Crystal	System	Method	Remark	Result
α-cristobalite SiO₂(101) with 4.9 Q³ silanols/nm²	C atom (in C3H7ClSi; bonded to 2 H and 2 C) of the adsorbed product of the step O-Si(nPr)Cl2* + H → O-Si(nPr)Cl* + HCl (earlier: Si(nPr)Cl3 binds at O-H and loses Cl as HCl), coverage 0.61 per nm²	HSE06 ΔSCF on r2SCAN+rVV10 geometries	not checked against measurements; the product may have lower forms	core-level C 1s binding-energy shift (relative to C bonded to 2 H and 2 C in gaseous Si(nPr)Cl3) -0.65 eV
bare Ru(0001) slab	C atom (bonded to H and 2 C; one of 2 alike) of intact adsorbed Mo(C6H6)2, coverage 0.99 per nm²	PBEsol ΔSCF on r2SCAN+rVV10 geometries	not checked against measurements; partly dissociated, with a bond stretched by over 18%; at best metastable, as a reacted form is lower	core-level C 1s binding-energy shift (relative to C bonded to H, 2 C and Mo in gaseous Mo(C6H6)2, after adding the adsorbate-free surface's work function) -0.50 eV
bare W(110)	C atom (bonded to H, O and C, and to 2 W of the surface) of intact adsorbed MeCHO, coverage 0.88 per nm²	PBEsol ΔSCF on r2SCAN+rVV10 geometries	not checked against measurements	core-level C 1s binding-energy shift (relative to C bonded to H, O and C in gaseous MeCHO, after adding the adsorbate-free surface's work function) -3.26 eV
clean α-Al₂O₃(0001) surface	C atom (in C4H10AlO; bonded to H, O and 2 C) of reacted AlMe2(OiPr) (split into C4H10AlO (on Al and O) and CH3 (on Al)), coverage 0.73 per nm²	r2SCAN ΔSCF on r2SCAN+rVV10 geometries	not checked against measurements; other products may be lower	C 1s BE shift from gas-phase DMAI (reference atom: C bonded to H, O and 2 C) 0.19 eV; initial-state part of the C 1s shift (relative to C bonded to H, O and 2 C in gaseous AlMe2(OiPr)) 1.02 eV; final-state (screening) part of the C 1s shift (relative to C bonded to H, O and 2 C in gaseous AlMe2(OiPr)) -0.83 eV
clean C54-TiSi₂(001)	C atom (bonded to H, 2 C and Ru, and to Ti of the surface; C-C 1.49 Å, C-Ru 2.23 Å, C-surface Ti 2.39 Å) of intact adsorbed RuCp2, coverage 0.64 per nm²	PBEsol ΔSCF on r2SCAN+rVV10 geometries	not checked against measurements; the thin slab distorts; the surface is metastable, as it has a lower form; partly dissociated, with a bond stretched by over 18%	chemical shift of the carbon 1s binding energy relative to C with one H, 2 C and one Ru as neighbours in ruthenocene vapour, with the surface's pre-adsorption work function added -1.80 eV
ZrO₂(1̄11) (monoclinic, clean surface)	C atom (in C6H18N3Zr; bonded to 3 H and N; C-N 1.46 Å) of reacted Zr(NMe2)4 (split into C6H18N3Zr (on O and Zr) and C2H6N (on Zr)), coverage 0.75 per nm²	PBEsol ΔSCF on r2SCAN+rVV10 geometries	not checked against measurements; other products may be lower	ΔBE(C 1s) relative to C bound to 3 H and N in Zr(NMe2)4(g) -0.85 eV
hydroxyl-covered anatase TiO₂(001) with a terminal OH density of 4.7 × 10¹⁴ cm⁻²	C atom (in C2H5S; bonded to 2 H, C and S) of the adsorbed product of the step OH* + EtSH → SEt* + H2O, coverage 0.78 per nm²	PBEsol ΔSCF on r2SCAN+rVV10 geometries	not checked against measurements; the real surface's full reconstruction is left out; the product may have lower forms	core-level C 1s binding-energy shift (relative to C bonded to 2 H, C and S in gaseous EtSH) -1.24 eV
bare Mo(110) slab	C atom (bonded to 2 H, C and S) of intact adsorbed EtSH, coverage 0.89 per nm²	PBEsol ΔSCF on r2SCAN+rVV10 geometries	not checked against measurements; at best metastable, as a reacted form is lower	core-level C 1s binding-energy shift (relative to C bonded to 2 H, C and S in gaseous EtSH, after adding the adsorbate-free surface's work function) -1.70 eV
amorphous HfO₂ bearing 6.7 OH groups per square nanometer	C atom (bonded to 3 H and Al; C-Al 1.96 Å) of intact adsorbed AlMe3, coverage 0.84 per nm²	PBEsol ΔSCF on r2SCAN+rVV10 geometries	not checked against measurements; one small patch, and a learned potential made the glass; a bond of the surface opens	chemical shift of the carbon 1s binding energy relative to carbon bound to 3 H and Al in vapour-phase trimethylaluminium -1.73 eV
Si(100)-(2×1) slab with one OH at the same end of every dimer in a row and one H at the opposite end	C atom (in C5H9N2, which has no bond to the surface; bonded to 3 H and N; C-N 1.45 Å) of reacted 1,3-dimethylimidazol-2-ylidene (turned into C5H9N2 (with H from the slab, with no bond to the surface)), coverage 0.85 per nm²	HSE06 ΔSCF on r2SCAN+rVV10 geometries	not checked against measurements; other products may be lower	core-level C 1s binding-energy shift (relative to C bonded to 3 H and N in gaseous IMe) 0.49 eV
4H-silicon carbide	ruthenium interstitial, 4H polytype, charge +2, atom: C with 4 Si at 1.90 to 2.00 Å and 1 Ru at 2.22 Å, 2.2 Å from the defect	HSE06 ΔSCF on r2SCAN geometries	such values missed their lab check	C 1s BE shift referenced to the same crystallographic site in the pristine host 1.57 eV; C 1s core-level shift with respect to the site-averaged pristine bulk value 1.59 eV
β-silicon nitride	silicon-site carbon neighboring silicon-site germanium, charge -2, atom: C with 3 N at 1.48 to 1.51 Å and 1 Si at 1.94 Å, part of the defect	PBEsol ΔSCF on r2SCAN geometries	such values missed their lab check	C 1s core-level binding energy shift relative to substitutional C on the Si site in charge state 0 -4.40 eV
bare Ir(111) slab	C atom (bonded to 3 H and Si; one of 3 alike) of intact adsorbed SiMe3Cl, coverage 0.98 per nm²	RPBE ΔSCF on r2SCAN+rVV10 geometries	not checked against measurements; at best metastable, as a reacted form is lower	BE(C 1s) + Φ(adsorbate-free surface) − BE(C 1s, C bonded to 3 H and Si in SiMe3Cl gas) -0.80 eV
SiO2 on 4H-SiC(1-100)	C atom (bonded to 4 Si at 1.88 to 1.89 Å; 6.4 Å into the 4H-SiC from the interface) in a stack	HSE06 ΔSCF	atoms' shifts narrowly missed their lab check; one small model of the interface	C 1s binding energy shift relative to the average inside the 4H-SiC -0.01 eV
bare amorphous InGaZnO4	C atom (bonded to 3 H and N; one of 8 alike) of intact adsorbed Hf(NMe2)4, coverage 0.86 per nm²	PBEsol ΔSCF on r2SCAN+rVV10 geometries	not checked against measurements; one small patch, and a learned potential made the glass; partly dissociated, with a bond stretched by over 18%	C 1s ΔBE (ref.: C bound to 3 H and 1 N in gaseous Hf[N(CH3)2]4) 0.48 eV